Compound, System, Functional, Result
gaseous MoFCl2⁺, "triplet, cation of: dichlorofluoromolybdenum", ωB97X-D3(BJ), Mo-F distance 1.770 Å; Mo-Cl distance (center to ligand) 2.158 Å; Cl-Mo-Cl angle 108 degrees; smallest Cl-Mo-F angle 126 degrees; largest Cl-Mo-F angle 127 degrees
intermediate species in the vapor-phase ligand exchange of MoO2F2 with BH3 producing MoH(O)2F and BH2F, "singlet, with both the old and the new bonds", ωB97X-D3(BJ), Mo-F distance (bond that the reaction breaks) 2.09 Å; Mo-F Mayer bond order (bond that the reaction breaks) 0.32; B-H distance (bond that the reaction breaks) 1.33 Å; B-H Mayer bond order (bond that the reaction breaks) 0.53; Mo-H distance (bond that the reaction forms) 1.86 Å; Mo-H Mayer bond order (bond that the reaction forms) 0.40
MoOF4 + SiH(CH3)3 → MoH(O)F3 + SiF(CH3)3 (gas-phase ligand exchange), -, ωB97X-D3(BJ), Mo-F distance (reacting bond in the first reactant) 1.84 Å; Mo-F Mayer bond order (reacting bond in the first reactant) 0.90; Hirshfeld charge on the Mo in the first reactant 1.13 e; Si-H distance (reacting bond in the second reactant) 1.49 Å; Si-H Mayer bond order (reacting bond in the second reactant) 0.94; Hirshfeld charge on the Si in the second reactant 0.36 e
gaseous MoFCl4⁻, "triplet, anion of: tetrachlorofluoromolybdenum", ωB97X-D3(BJ), Mo-F distance 1.851 Å; shortest Mo-Cl distance (center to ligand) 2.268 Å; longest Mo-Cl distance (center to ligand) 2.385 Å; smallest Cl-Mo-Cl angle 91 degrees; largest Cl-Mo-Cl angle 177 degrees; smallest Cl-Mo-F angle 88 degrees
post-reaction complex of the abstraction MoOF4 + CH3 → MoOF3 + CH3F in the gas phase, doublet, ωB97X-D3(BJ), Mo-F distance (bond that the reaction breaks) 2.25 Å; Mo-F Mayer bond order (bond that the reaction breaks) 0.20; C-F distance (bond that the reaction forms) 1.43 Å; C-F Mayer bond order (bond that the reaction forms) 0.74
gaseous MoF6, -, PBE0-D3(BJ), Mo-F distance (centre to ligand) 1.817 Å; intrinsic atomic orbital charge on the central Mo 2.35 e; Bader charge on the central Mo 3.31 e
the transition state of the gas-phase reaction MoOF4 + Si(OH)(OSiH3)3 → MoO(OSi(OSiH3)3)F3 + HF, singlet path; second reactant: a molecular model of a lone silanol; surface modeled: silica, ωB97X-D3(BJ), Mo-F distance (breaking bond) 2.17 Å; Mo-F Mayer bond order (breaking bond) 0.45; H-O distance (breaking bond) 1.16 Å; H-O Mayer bond order (breaking bond) 0.49; Mo-O distance (forming bond) 2.04 Å; Mo-O Mayer bond order (forming bond) 0.63
the transition state of the gas-phase abstraction MoO2F2 + CH3 → MoO2F + CH3F, doublet path, ωB97X-D3(BJ), Mo-F distance (breaking bond) 1.95 Å; Mo-F Mayer bond order (breaking bond) 0.53; C-F distance (forming bond) 1.90 Å; C-F Mayer bond order (forming bond) 0.25
MoF6 + CH3OH → Mo(CH3O)F5 + HF (gas-phase protonolysis), -, ωB97X-D3(BJ), Mo-F distance (reacting bond in the first reactant) 1.82 Å; Mo-F Mayer bond order (reacting bond in the first reactant) 0.97; Hirshfeld charge on the Mo in the first reactant 1.15 e; H-O distance (reacting bond in the second reactant) 0.96 Å; H-O Mayer bond order (reacting bond in the second reactant) 0.98
the product complex of the gas-phase ligand exchange MoF5 + Zn(C2H5)2 → Mo(C2H5)F4 + Zn(C2H5)F, doublet, ωB97X-D3(BJ), Mo-F distance (bond that the reaction breaks) 2.04 Å; Mo-F Mayer bond order (bond that the reaction breaks) 0.53; Zn-C distance (bond that the reaction breaks) 4.04 Å; Zn-C Mayer bond order (bond that the reaction breaks) 0.00; Mo-C distance (bond that the reaction forms) 2.06 Å; Mo-C Mayer bond order (bond that the reaction forms) 1.16
the reactant complex of the gas-phase reaction MoOF4 + cyclo[NHSiH2NHSiH2] → MoO(cyclo[NSiH2NHSiH2])F3 + HF, singlet; second reactant: a molecular model of a silazane ring of two Si; surface modeled: silicon nitride, ωB97X-D3(BJ), Mo-F distance (bond that the reaction breaks) 1.85 Å; Mo-F Mayer bond order (bond that the reaction breaks) 0.89; H-N distance (bond that the reaction breaks) 1.01 Å; H-N Mayer bond order (bond that the reaction breaks) 0.90; Mo-N distance (bond that the reaction forms) 2.39 Å; Mo-N Mayer bond order (bond that the reaction forms) 0.38
insertion reaction MoF5 + SiCl2 → Mo(SiCl2F)F4 in the gas phase, -, ωB97X-D3(BJ), "Mo-F distance (broken bond, in the product) 3.45 Å; Mo-F Mayer bond order (broken bond, in the product) 0.00; Mo-Si distance (new bond in the product) 2.50 Å; Mo-Si Mayer bond order (new bond in the product) 0.95; Si-F distance (new bond in the product) 1.58 Å; Si-F Mayer bond order (new bond in the product) 1.21"